Calculated properties

bare Si(001)-2×1, band of the Si-H stretch of SiH bonded to three Si (one mode per cell) at the reacting site after the step SiHCl3(g) → SiCl3* + H* (at the two atoms of one dimer (bare Si and bare Si)), simulation cell of 2.4 nm² | rev-vdW-DF2 (remark: not checked against measurements; the product may have lower forms) | I_IR per cell (E ⊥ surface): 8.4 km/mol
amorphous SiO₂ with a surface OH density of 4.1 nm⁻², band of the rock of CH3 bonded to O (4 modes per cell) at the reacting site after the step O-H* + SiPh(OMe)3 → O-SiPh(OMe)2* + MeOH, simulation cell of 1.5 nm² | DFT (PBEsol) (remark: not checked against measurements; one small patch, and a learned potential made the glass; the product may have lower forms; rough, from few k-points) | integrated IR absorption intensity per cell, summed over both in-plane polarisations: 96 km/mol
(0001)-oriented β-Si₃N₄ with 6.0 NH₂ and 6.0 NH surface species per nm², band of the rock of NH2 bonded to Si (one mode per cell) at the reacting site after the step N-H* + SiMe2(NMe2)2 → N-SiMe(NMe2)2* + CH4, simulation cell of 1.5 nm² | DFT (PBEsol) (remark: not checked against measurements; the product may have lower forms; rough, from few k-points) | integrated IR absorption intensity per cell, summed over both in-plane polarisations: 94 km/mol